| crystal | system | functional | remark | result |
|---|---|---|---|---|
| a Si dangling bond (backed by three C) near the interface of SiO2 on the polar faces of 4H-SiC | 0.8 Å into the 4H-SiC from interface 1, the Si face, (0001), of 4H-SiC against SiO2, total charge 0, reaction: among the atoms of Si-H + H2S, a step that breaks Si-H and S-H and forms Si-H, Si-S and O-H | RPBE | one path at one site in one model; a more direct path may be much lower; not checked against measurements | E_TS − E_IS 1.22 eV; barrier height for the reverse reaction 0.45 eV |
| O dangling bond backed by one Si near the interface of SiO2 on Si0.5Ge0.5(001) with the in-plane lattice constant of Si | 5.3 Å into the amorphous SiO2 from interface 1, total charge 0, reaction: O-H → bare O + H on a nearby anion | RPBE | one path at one site in one model; not checked against measurements | E_TS − E_IS 2.69 eV; barrier height for the reverse reaction 0.39 eV; energy change of the reaction (products minus reactants) 2.30 eV |